Q: What does DFT (r2SCAN) give for orthorhombic InIr3S5 (Pmn21)?
A: The net spin moment is 0.00 μB per atom.

Q: What does HSEsol give for triclinic BaGa2GeSe6 (BGGSe) (P1)?
A: The net spin moment is 0.00 μB per atom.

Q: What does DFT (r2SCAN) give for Cu4In (I4/m)?
A: The net spin moment is 0.00 μB per atom.

Task: estimate the r2SCANh result for orthorhombic FeAsO4 (iron(III) arsenate) (Cmcm).
Answer: net spin moment 0.00 μB per atom

Q: What does r2SCAN+rVV10 give for tetragonal MnBe12 (I4/mmm)?
A: The net spin moment is 0.16 μB per atom.

Task: estimate the DFT (PBE) result for NaYZnF6 (R3).
Answer: net spin moment 0.00 μB per atom

Task: estimate the DFT (r2SCAN) result for triclinic PrB2O4Cl (P-1) (remark: 4f moments left out).
Answer: net spin moment 0.00 μB per atom

Q: What does r2SCAN+U give for cubic K2CrReO6 (Fm-3m)?
A: The net spin moment is 0.00 μB per atom.

Q: What does DFT (PBE) give for rhombohedral LiAsF6 (lithium hexafluoroarsenate(V)) (R-3)?
A: The net spin moment is 0.00 μB per atom.

Q: What does DFT (r2SCAN) give for Tl6ThI10 (C2/m)?
A: The net spin moment is 0.00 μB per atom.

Task: estimate the r2SCAN+rVV10 result for tetragonal CsMn2AsPo (I4mm).
Answer: net spin moment 0.00 μB per atom

Task: estimate the DFT (PBE) result for WFe2B2 (Pmc21).
Answer: net spin moment 0.00 μB per atom